Calculated properties

Within PBEsol, Ca2 Mg1 O4 V1 (space group #65) (remark: not the ground state) is found to have a polycrystalline longitudinal sound velocity of 8.106 km s⁻¹, a S-wave velocity of the polycrystalline material of 4.759 km s⁻¹ and a Debye temperature from elastic wave velocities of 693.8 K.

Ge2Si5C (space group Cmm2) was studied in WC (remark: doubtful: it includes the strain energy of another functional's geometry), where its formation energy per atom equals 0.24 eV per atom.

Within r2SCAN+D3(BJ), ordered In0.75Ga0.25Se (space group #160) (+3% biaxial strain in the (0001) plane) is found to have an elastic strain energy of 13.42 meV per atom and a mean in-plane normal stress in the tension-positive convention of 2.423 GPa.

Ag1 Co1 Ir1 Ni1 (space group #25) (+1% uniaxial strain along [010], other dimensions held) was studied in MS-PBEl, where its electronic DOS in a window of about ±0.2 eV centered on the Fermi energy equals 0.857 states/eV per atom, its mean magnitude of the group velocity on the Fermi surface equals 3.262 10⁵ m/s, its spin polarization P close to the Fermi level equals -35.45 %, its largest atomic spin magnetic moment equals 2.069 Bohr magnetons, its elastic strain energy equals 0.673 meV per atom and its uniaxial stress σ (positive in tension) equals 2.481 GPa.

O1 Te3 Zn4 (space group #215) (+3% biaxial strain in the (001) plane) was studied in r²SCAN, where its lowest zone-center optical phonon frequency (negative if imaginary) equals 59.31 cm^-1.

Al1 Ba4 Mg1 (space group #123) (on the lattice of Ba4MgIn) was studied in r²SCAN, where its electronic DOS in a window of about ±0.2 eV centered on the Fermi energy equals 0.807 states/eV per atom.

Al2 Pt5 Sc1 (space group #139) was studied in PET-OMat-S (machine-learned potential), where its formation energy per atom equals -1.07 eV per atom.

Ga1 N2 Sn1 Ti4 (space group #187) was studied in r2SCAN+SOC, where its formation energy per atom equals -1.24 eV per atom.

Within HISS, Ag1 Pt1 Zn2 (space group #225) is found to have an elastic constant C44 of 79.43 GPa and a polycrystalline Poisson's ratio ν (Hill average) of 0.384.

Within PBEsol+U, anatase titanium(IV) oxide is found to have a total (electronic + ionic) dielectric constant of 29.1. In the lab, it shows a static permittivity of 31 (anatase).

Al1 Mo2 Ru3 (space group #123) was studied in r²SCAN, where its calculated bandgap equals 0.00 eV.

ordered Mg0.2Hg0.8S0.2Te0.8 (space group #44) was studied in PET-OMat-S (machine-learned potential) (remark: without LO-TO splitting), where its ω_max(Γ) equals 283 cm^-1.

Within optB88-vdW, Ga2 Mg2 Sr1 Zn2 (space group #166) is found to have an electronic DOS in a window of about ±0.2 eV centered on the Fermi energy of 0.273 states/eV per atom.

Within r²SCAN, Ba1 Ni2 O7 Sn2 (space group #139) (remark: not the ground state) is found to have a total magnetic moment per atom of 0.33 μB per atom.

ordered CdGeP0.5As1.5 (space group #5) was studied in HSE06, where its calculated lowest direct bandgap equals 0.722 eV and its directionally averaged hole effective mass (harmonic mean) equals 0.107 m0.

Within PBEsol, ordered MgNi2As0.5P1.5 (space group #38) (+3.6% shear strain between [100] and [001]) is found to have a lowest zone-center optical phonon frequency (negative if imaginary) of 72.51 cm^-1.

Ga1 In4 La6 Zn1 (space group #139) was studied in HSE06, where its cell volume per atom equals 29.6 A^3/atom.

Within LDA+U, Cl1 Fe1 K1 O6 (space group #149) is found to have a calculated bandgap of 1.46 eV.

Within r²SCAN, Cr1 Pd3 (space group #221) (on the lattice of CrRh3) is found to have a mean nearest-neighbour distance of 2.676 angstrom and a ⟨dNN⟩ (Pd site, 12-fold coordination) of 2.676 angstrom.

Within PBEsol, MnFe2 (space group Cmcm) (-1.2% biaxial strain in the (100) plane) is found to have a cell volume per atom of 9.8 A^3/atom.

Within r²SCAN, Cu2 In1 (space group #63) (at 8 GPa) is found to have a lattice parameter a of 8.559 angstrom, a unit-cell edge length b of 4.557 angstrom, a c-axis length of 4.294 angstrom, a crystal density of 9.595 g/cc, a mean nearest-neighbour distance of 2.548 angstrom and a minimum distance from In to its nearest neighbors of 2.639 angstrom.

TiTa2AlC2 (space group P63/mmc) (on the lattice of TiMo2AlC2) was studied in HSE06, where its calculated bandgap equals 0.00 eV.

Mg2B (space group R-3m) was studied in OFR2, where its calculated bandgap equals 0.00 eV.

Within r²SCAN, Bi1 Ca1 S3 (space group #12) (on the lattice of CaBiSe3) (remark: without LO-TO splitting) is found to have an ω_max(Γ) of 430 cm^-1.